{"formula": "V2CoNiSi2", "sg": "P-4m2", "xc": "DFT-PBE", "length of lattice vector a [angstrom]": 3.851, "c lattice constant [angstrom]": 5.451}
{"formula": "TaSnS₄ (tantalum tin sulfide)", "sg": "P2/m", "case": "sheet, 1 layer thick", "xc": "PBE+D3(BJ)", "cleaving energy [J m⁻²]": 0.40}